First-principles data

When a S vacancy defect in CsSmSiS4 (P2_12_12_1, #19) (at (0.11, 0.25, 0.85), Wyckoff 4a) is calculated with HSE06 (remark: 4f levels left out), the transition level above valence band (+2/+1) is 1.44 eV, the transition level below conduction band (+2/+1) is 2.38 eV, the transition level above valence band (+1/0) is 1.50 eV and the transition level below conduction band (+1/0) is 2.32 eV.
We ran r2SCAN+rVV10 with HSE06 band edges on a S interstitial in Sb2S3 (C2/m, #12) (remark: further charges may be stable) and found that its transition level above valence band (+2/0) is 0.58 eV, its transition level below conduction band (+2/0) is 1.19 eV, its transition level above valence band (0/-2) is 0.73 eV and its transition level below conduction band (0/-2) is 1.04 eV.
When interstitial H in In2GeSe (I-42d) is calculated with r2SCAN+rVV10 with HSE06 band edges, the transition level above valence band (+1/0) is 0.48 eV and the transition level below conduction band (+1/0) is 0.00 eV.
We ran r2SCAN+rVV10 with HSE06 band edges on a Bi vacancy defect in Y3Au3Bi4 (I-43d, #220) and found that its transition level above valence band (+1/0) is 0.48 eV, its transition level below conduction band (+1/0) is 0.27 eV, its transition level above valence band (0/-1) is 0.55 eV and its transition level below conduction band (0/-1) is 0.19 eV.
When a Ge antisite on the Al site in ZnAl2GeN4 (I-42m, #121) is calculated with HSE06, the transition level above valence band (+1/0) is 4.18 eV and the transition level below conduction band (+1/0) is 0.05 eV.
When Cd vacancy in Ag2CdZn3Ga2S8 (P1) is calculated with HSE06 (remark: further charges may be stable), the transition level above valence band (+2/0) is 0.45 eV, the transition level below conduction band (+2/0) is 2.21 eV, the transition level above valence band (0/-2) is 0.83 eV and the transition level below conduction band (0/-2) is 1.84 eV.
We ran HSE06 on a substitutional N impurity at the S site in KSnPS4 (P2_1/c, #14) (4e site (0.13, 0.08, 0.93)) (remark: further charges may be stable) and found that its transition level above valence band (+1/-1) is 0.64 eV and its transition level below conduction band (+1/-1) is 1.92 eV.
When a substitutional Sm impurity at the Zn site in Zn2Sn2As3P (C2, #5) is calculated with HSE06 (remark: 4f levels left out), the transition level above valence band (+1/0) is 0.97 eV and the transition level below conduction band (+1/0) is 0.00 eV.
When a H interstitial in Ga2SiSe (I-42d, #122) is calculated with HSE06, the transition level above valence band (+1/-1) is 1.16 eV and the transition level below conduction band (+1/-1) is 0.60 eV.
When an O interstitial in Y3IrO6 (R-3, #148) is calculated with r2SCAN with HSE06 band edges (remark: further charges may be stable), the transition level above valence band (0/-1) is 1.10 eV, the transition level below conduction band (0/-1) is 2.75 eV, the transition level above valence band (-1/-2) is 1.29 eV and the transition level below conduction band (-1/-2) is 2.56 eV.
When a substitutional F impurity at the O site in NaBS2O8 (P2/c, #13) (4g (0.16, 0.15, 0.99)) is calculated with r2SCAN with HSE06 band edges, the transition level above valence band (0/-1) is 4.67 eV and the transition level below conduction band (0/-1) is 3.57 eV.
We ran HSE06 on a Cu interstitial in quartz (SiO2) (P3_221, #154) (remark: the host may rearrange around Cu_i(-1)) and found that its transition level above valence band (+1/-1) is 5.85 eV and its transition level below conduction band (+1/-1) is 1.93 eV.
When a substitutional S impurity at the N site in Ca3VN3 (Cmcm, #63) (8g (0.19, 0.62, 0.25)) is calculated with HSE06, the transition level above valence band (+1/0) is 1.01 eV and the transition level below conduction band (+1/0) is 0.88 eV.
We ran DD-RSH-CAM on Zn vacancy in Cd2ZnSe2S (Cmc21) (remark: further charges may be stable) and found that its transition level above valence band (0/-2) is 1.17 eV and its transition level below conduction band (0/-2) is 1.42 eV.
We ran PBE0 on a substitutional Sc impurity at the Hf site adjacent to a substitutional Ba impurity at the Hf site in monoclinic HfO2 (remark: the host may rearrange around Ba_Hf–Sc_Hf(0); the host may rearrange around Ba_Hf–Sc_Hf(-1)) and found that its transition level above valence band (0/-1) is 1.22 eV.
We ran HSE06 on an Y interstitial in beta-YF3 and found that its transition level above valence band (+3/+2) is 7.01 eV, its transition level below conduction band (+3/+2) is 3.24 eV, its transition level above valence band (+2/+1) is 7.74 eV, its transition level below conduction band (+2/+1) is 2.50 eV, its transition level above valence band (+1/0) is 8.25 eV and its transition level below conduction band (+1/0) is 2.00 eV.